Simulation summary

| crystal | space group | system | theory | remark | net magnetic moment μ [μ_B/atom] |
|---|---|---|---|---|---|
| Hf3TaFe4 (110) surface | P4/mmm, tetragonal | 4.3 Å thick layer | PBEsol | - | 0.30 |
| Co4PdNi3 | C2/m | - | r2SCAN | - | 1.25 |
| CuAsF5 | C2/c | sheet, 1 layer | r²SCAN+D3(BJ) | not the ground state | 0.14 |
| Ti6V2FePt3N3 | C2/m, monoclinic | - | PBEsol | doubtful: it relaxed to a cell whose proportions differ from the given one's by over 8% | 0.14 |